DFT results

crystal & symmetry & system & theory & result \\
\hline
Zr5NiZn4 & P4/mmm & - & GGA-PBEsol & E$_f$ -0.30 eV per atom \\
trigonal Hf$_2$CN$_4$(11$\bar{2}$0) slab & P$\bar{3}$m1 & 3.5 Å slab & GGA-PBEsol & surface energy 1.25 J/m2 \\
rhombohedral ZnHgCd$_3$S$_5$(11$\bar{2}$0) slab & R3m & 6.1 Å slab & PET-MAD-S 1.6 (machine-learned potential) & surface energy 0.43 J/m2 \\
orthorhombic IrAsTe(010) slab & Pca2$_1$ & 6.2 Å slab & r²SCAN+D3(BJ) & calculated minimum direct band gap 0.970 eV \\